Mo(CO)6 adsorbed on a full inhibitor layer of butylphosphonic acid (bound by BuPO3H2 + OH* → PC4H10O3* + H2O; 3.4 per nm²) on amorphous SiO$_2$ with 4.1×10¹⁴ OH/cm² (1.45 nm² cell) was studied in transition-state theory on r2SCAN+rVV10 (remark: not checked against measurements; one patch of a glass that a learned potential made; the slab has a lower form; with estimated vibrations), where its activation energy of non-dissociative desorption at 250 °C (Arrhenius) equals 0.60 eV, its log10 of the prefactor of molecular desorption in s⁻¹ at 250 °C equals 16.4, its log10 k$_{des}$ (k$_{des}$ in s⁻¹) for desorption of the intact molecule at 150 °C equals 9.3, its log10 k$_{des}$ (k$_{des}$ in s⁻¹) for desorption of the intact molecule at 250 °C equals 10.7 and its log10 k$_{des}$ (k$_{des}$ in s⁻¹) for desorption of the intact molecule at 350 °C equals 11.6.

Within ωB97M-V//ωB97X-D3(BJ), the gas-phase dissociation Ni(CO)3(NCMe)⁻ (in loosely held pieces) → Ni(CO)3⁻ + MeCN (NCMe: acetonitrile) (remark: not checked against measurements; the double hybrid and the other functionals disagree) is found to have an energy of dissociation at 0 K of 0.43 eV.

substitutional Pt on the N site (Pt_N) in freestanding monolayer h-BN was studied in HSE06 hybrid DFT, where its stable defect charge q (E$_F$ = midgap) equals 0.00 e, its largest stable q (signed) equals 1 e and its minimum stable defect charge q$_{min}$ equals -1 e.

the gas-phase dissociative ionization e⁻ + HfH(vinyl)3 → HfH(vinyl)2⁺ + C2H3 + 2 e⁻ was studied in B2GP-PLYP-D3(BJ)//ωB97X-D3(BJ) (remark: not checked against measurements), where its reaction threshold energy from thermochemistry at 0 K equals 9.95 eV.

Within r2SCAN meta-GGA, an In atom (bonded to 6 O at 2.16 to 2.29 Å) in amorphous In-Ga-Zn-O (In:Ga:Zn = 2:1:2) (defect-free, quenched sample 3) (remark: such values missed their lab check, which had only other elements; a learned potential made the glass) is found to have a ¹¹⁵In NQCC (C_Q) of 134 MHz and an electric-field-gradient (EFG) asymmetry η of 0.13.

Within r2SCAN ΔSCF on r2SCAN+rVV10 geometries, a surface Ru atom (bonded to H and 9 Ru; level with the adsorbate-free surface's top heavy atom; one of 2 alike) beside reacted SiHMe3 (split into C3H9Si (on Ru) and H (on Ru)) on adsorbate-free Ru (0001) facet (coverage 0.99 per nm²) (remark: its lab check passed, but had no case like this; other products may be lower) is found to have a Ru 3d5/2 binding energy (referenced to the Fermi level, calibrated to one measured line) of 279.69 eV, a Ru 3d5/2 relative binding energy (substrate line set to zero) of -0.30 eV, an initial-state contribution to the Ru 3d5/2 core-level shift relative to the substrate peak of -0.23 eV and a final-state term of ΔE$_B$(Ru 3d5/2) relative to the substrate peak of -0.07 eV.

Mo(C$_6$H$_6$)(CO)(ads) → Mo(CO)(ads) + C$_6$H$_6$(ads) on O-covered Mo(110), initial O coverage 8.0 atoms nm⁻² (1.12 nm² cell) was studied in harmonic transition-state theory on optB88-vdW//rev-vdW-DF2 (remark: the same calculation in rev-vdW-DF2 missed its lab check on clean surfaces' barriers; the layer rearranges into a higher form than its reference, and a lower one may exist; the barrier may be too high, as the path starts above the reactants' lowest state; only an estimate, as no saddle converged), where its log₁₀ of the forward rate constant k$_f$ (s⁻¹) at 200 °C equals -8.3, its log₁₀ of the forward rate constant k$_f$ (s⁻¹) at 300 °C equals -4.6, its log₁₀ of the forward rate constant k$_f$ (s⁻¹) at 400 °C equals -2.0 and its base-10 logarithm of the per-site reverse rate constant in s⁻¹ at 300 °C and unit coverages equals 1.5.

Within LAK, YTe2 (P4/nmm) (r2SCAN structure) (remark: without dispersion, so weakly bound layers or chains may lie too far apart) is found to have a ρ₀λ product along a (constant mean free path approximation) of 18.5 ×10⁻¹⁶ Ω m², a resistivity–mean free path product for transport along c, constant-λ approximation of 10200 ×10⁻¹⁶ Ω m² and a resistivity scaling figure of merit ρλ (constant-λ approximation, from orientation-averaged σ) of 27.7 ×10⁻¹⁶ Ω m².

Within transition-state theory on rev-vdW-DF2//r2SCAN+rVV10, the ligand transfer F* + AlH(CH3)2 → H* + AlF(CH3)2, which hands H to a top Ga atom (originally bonded to 3 F and 2 O) on fluorinated β-Ga$_2$O$_3$(010) with 11.6 F/nm² (1.37 nm² cell) (remark: r2SCAN+rVV10 missed its lab check on barriers; a lower path may exist; the products lie above the transition state; the surface is metastable, as it has a lower form) is found to have a log10 of the kinetic constant in s⁻¹ for the adsorbed molecule passing over the barrier at 150 °C of 7.7, a log10 of the kinetic constant in s⁻¹ for the adsorbed molecule passing over the barrier at 250 °C of 8.7 and a log10 of the kinetic constant in s⁻¹ for the adsorbed molecule passing over the barrier at 350 °C of 9.3.

Within HSE06 hybrid DFT, Se on Si's site in diamond cubic Si (Fd-3m) (in its lowest form at each charge) is found to have a (+1/0) charge transition level above the VBM at -1.5% hydrostatic volume change of 0.873 eV, a (+1/0) charge transition level above the VBM at +1.5% hydrostatic volume change of 0.896 eV, a defect level E(+1/0) − E$_v$, (001) biaxial strain of -2% of 0.743 eV, a defect level E(+1/0) − E$_v$, (001) biaxial strain of +2% of 0.706 eV, a (+1/0) charge transition level above the VBM at -1% strain under uniaxial stress along [110] of 0.802 eV and a (+1/0) charge transition level above the VBM at +1% strain under uniaxial stress along [110] of 0.844 eV.

Within RPBE//rev-vdW-DF2, the reaction Rh(MeCp)(chd)* → Rh(MeCp)* + chd* on Rh(111) (chd: 1,3-cyclohexadiene) (remark: this method puts whole depositions too far uphill) is found to have an energy change of the surface reaction, each species adsorbed on its own of -1.67 eV.

Within ωB97X-D3(BJ), gaseous GaH(OiPr)⁺ (singlet, cation of: hydrido(isopropoxo)gallium) is found to have a Ga(center)–H(ligand) distance of 1.513 angstrom, a Ga–O interatomic distance of 1.704 angstrom and a θ_H-Ga-O of 172 °.

Within harmonic transition-state theory on r2SCAN+rVV10//rev-vdW-DF2, CHNH* dissociation to CNH* + H* at the (0001) surface of cobalt (remark: the same calculation in rev-vdW-DF2 missed its lab check on barriers) is found to have a log₁₀ of the forward rate constant k$_f$ (s⁻¹) at 200 °C of 3.2, a log₁₀ of the forward rate constant k$_f$ (s⁻¹) at 300 °C of 5.0, a log₁₀ of the forward rate constant k$_f$ (s⁻¹) at 400 °C of 6.3 and a base-10 logarithm of the per-site reverse rate constant in s⁻¹ at 300 °C and unit coverages of 5.2.

titanium incorporated at one Si lattice site 1.9 Å beneath the NbSi$_2$(10$\bar{1}$2) surface (Si-terminated) was studied in RPBE on rescaled rev-vdW-DF2 geometries (remark: the same calculation in rev-vdW-DF2 missed its lab check on pure metals), where its substitution energy of Ti for Si relative to bulk Ti and bulk Si equals 1.03 eV and its segregation energy ΔE$_{seg}$ referenced to a like site 4.1 Å beneath the surface (negative values favour this site) equals 0.04 eV.

Al substituting for Co at the coincidence interface of Si-terminated CoSi2(111) with two sheets of graphene (one solute atom per 1.10 nm², matched at 3:7 surface cells, rotated by 10.9°, graphene strained by 0.1% and 0.1%) was studied in r2SCAN+rVV10 (remark: not checked against measurements; an idealized interface, with no sites tried inside the graphene), where its segregation energy at the most stable site, relative to a substitutional site in bulk CoSi$_2$ (negative = favorable segregation) equals -1.65 eV.

Within DD-PBE0, an O vacancy occupied by two H in amorphous In-Ga-Zn oxide with In:Ga:Zn = 5:1:6 (mean over sites) (remark: a learned potential made the glass; not checked against measurements) is found to have a vacancy-filling energy per H relative to H$_2$ gas, with charge 0 empty and 0 filled and the Fermi energy at the conduction-band minimum (negative if favorable) of 0.23 eV and a vacancy-filling energy per H relative to H$_2$ gas, with charge +2 empty and 0 filled and the Fermi energy at the conduction-band minimum (negative if favorable) of 0.03 eV.